At the MACE-MPA-0 (machine-learned potential) level, ScInAl2S6 in #146 shows an elastic constant C44 of 32.04 GPa, a Poisson's ratio (Hill average) of 0.325, a longitudinal speed of sound in a polycrystal of 6.184 km/s, a transverse speed of sound in a polycrystal of 3.152 km/s and an elastic Debye temperature of 389.7 K. At the PET-OMAD-S (machine-learned potential) level, Ta5NbN6 in #174 shows an elastic constant C44 of 200.9 GPa, a Poisson's ratio (Hill average) of 0.247, a longitudinal speed of sound in a polycrystal of 6.285 km/s, a transverse speed of sound in a polycrystal of 3.641 km/s and an elastic Debye temperature of 536.8 K. According to PET-OMAD-S (machine-learned potential), NaPt4Sb2 in #166 has an elastic constant C44 of 19.19 GPa, a Poisson's ratio (Hill average) of 0.386, a longitudinal speed of sound in a polycrystal of 2.600 km/s, a transverse speed of sound in a polycrystal of 1.121 km/s and an elastic Debye temperature of 140.1 K. At the PET-OMAD-S (machine-learned potential) level, InAl2As2P in #156 shows an elastic constant C44 of 28.64 GPa, a Poisson's ratio (Hill average) of 0.281, a Vickers hardness (empirical estimate) of 5.058 GPa, a longitudinal speed of sound in a polycrystal of 5.195 km/s, a transverse speed of sound in a polycrystal of 2.865 km/s and an elastic Debye temperature of 330.9 K. At the SevenNet-l3i5 (machine-learned potential) level, LaScIn6 in #123 shows an elastic constant C44 of 14.91 GPa. At the PET-OMat-S (machine-learned potential) level, ordered PbSe0.25Te0.75 in #123 shows an elastic constant C44 of 9.30 GPa, a Poisson's ratio (Hill average) of 0.281, a longitudinal speed of sound in a polycrystal of 2.762 km/s, a transverse speed of sound in a polycrystal of 1.525 km/s and an elastic Debye temperature of 155.9 K. According to MACE-MPA-0+D3(BJ) (machine-learned potential), wurtzite BP has an elastic constant C44 of 81.66 GPa. According to MACE-MPA-0 (machine-learned potential), Bi2FeAlO6 in #146 has an elastic constant C44 of 41.18 GPa, a Poisson's ratio (Hill average) of 0.299, a longitudinal speed of sound in a polycrystal of 4.591 km/s, a transverse speed of sound in a polycrystal of 2.457 km/s and an elastic Debye temperature of 353.4 K.